Simulation summary

monoclinic hafnia (P21/c), complex formed by Hf-site Al and Hf-site Sn | PBE0 | acceptor ionization energy (0/-) 1.20 eV | (-/3-) CTL above the VBM 4.86 eV
zirconium triselenide (ZrSe3) (P21/m), Se-site N, 2e site (0.61, 0.25, 0.83) | r2SCAN+rVV10 with HSE06 band edges | acceptor ionization energy (0/-) 0.40 eV | (0/-) CTL below the CBM 0.64 eV
As2BeGe (I-42d), Ge antisite on the Be site | r2SCAN with HSE06 band edges (remark: further charges may be stable) | (2+/+) CTL above the VBM 1.17 eV | (2+/+) CTL below the CBM 0.13 eV | (+/0) CTL above the VBM 1.26 eV | donor ionization energy (+/0) 0.03 eV
HZO (HfZrO4) (Pc), complex formed by Hf-site Al and Hf-site Ti, alloy with ordered site occupancy | HSE06 (remark: Al_Hf–Ti_Hf(+1) can rearrange into a lower defect; Al_Hf–Ti_Hf can rearrange into a lower defect; the host may rearrange around Al_Hf–Ti_Hf(+1)) | (+/0) CTL above the VBM 0.63 eV | donor ionization energy (+/0) 4.96 eV